Calculated properties

A neutral hafnium vacancy (V_Hf) (site 2 of 3) in orthorhombic Hf5In3 (space group #65) (32-site supercell) was studied in r2SCAN meta-GGA, where its mean outward relaxation of the nearest neighbours around the defect equals -0.037 Å and its maximum displacement of a host atom from its unrelaxed position equals 0.108 Å.
The (110) surface of SrHN (space group I4mm) (15.9 Å film) was studied in HISS (remark: doubtful: it includes the strain energy of another functional's geometry), where its surface energy equals 0.23 J/m2.
A nickel atom occupying a gallium lattice site (Ni_Ga) (site 2 of 2) in monoclinic gallium sesquiselenide (8.33% Ni-doped) was studied in DFT-LDA (remark: doubtful: the moment doesn't fit the electron count, so bands are partly filled on this k-mesh), where its total magnetic moment per cell equals 2.796 μ_B and its maximum site-projected spin moment equals 1.225 μ_B.
Within HISS, the (100) surface of monoclinic In5GaP6 (space group #5) (12.3 Å thick film) is found to have a calculated Eg (direct) of 2.218 eV.
Within DFT-LDA, a germanium atom occupying an arsenic lattice site (Ge_As) (site 2 of 2) in trigonal B3N2As (space group #156) (1 of 8 replaced) is found to have an average DOS within approximately ±0.4 eV of the Fermi level of 0.081 states/eV per atom.
Within PET-MAD-S 1.6 (machine-learned potential), tetragonal K2NaNbSe4 (space group #121) is found to have a formation energy of -1.29 eV/atom.
The (001) surface of WNi8 (space group I4/mmm) (7.1 Å film) was studied in MVS, where its average DOS within approximately ±0.2 eV of the Fermi level equals 1.467 states/eV per atom.
An iron atom occupying a molybdenum lattice site (Fe_Mo) in β-Mn-type Mo3Al2C (1 of 12 replaced) was studied in OFR2, where its average DOS within approximately ±0.4 eV of the Fermi level equals 0.629 states/eV per atom, its spin polarization ratio near the Fermi energy equals -3.37 %, its total magnetic moment per cell equals 2.755 μ_B and its maximum site-projected spin moment equals 2.237 μ_B.
The (001) surface of tetragonal Hf2TiO6 (space group #136) (9.4 Å thick film) was studied in r²SCAN+D3(BJ), where its electron affinity equals 2.13 eV.
Within HSE06 hybrid DFT, double perovskite MgLa2ZrO6 is found to have a calculated width of the largest electronic gap close to EF of 5.976 eV and a calculated electronic gap between occupied and empty levels of 5.976 eV.
monoclinic TiV2NbO8 (space group #6) was studied in GGA-PBEsol, where its lattice constant a equals 6.077 Å, its b equals 3.872 Å, its cell parameter along the c axis equals 8.563 Å, its theoretical density equals 3.054 g/cc, its mean nearest-neighbour distance equals 1.838 Å and its lattice parameter β (conventional cell) equals 90.00 degrees.
orthorhombic ZrIrSi (space group #62) was studied in r²SCAN+SOC, where its average DOS within approximately ±0.4 eV of the Fermi level equals 0.499 states/eV per atom.
Within WC, the (10-10) surface of hexagonal TiNb2Zn6 (space group #191) (18.9 Å thick film) (remark: doubtful: it includes the strain energy of another functional's geometry) is found to have a surface energy of 2.17 J/m2.
Within DFT-LDA, the (11-20) surface of hexagonal NbPtGe (space group #187) (10.8 Å thick film) is found to have an average DOS within approximately ±0.2 eV of the Fermi level of 0.689 states/eV per atom.
Within r2SCAN meta-GGA, a neutral Al-on-Rh antisite in RhPdCuAl (space group F-43m) (32-atom cell) is found to have an average DOS within approximately ±0.4 eV of the Fermi level of 0.294 states/eV per atom.
The (100) surface of SrMgZnGe2 (space group I-4m2) (10.9 Å film) was studied in GGA-PBEsol, where its work function Φ equals 3.59 eV.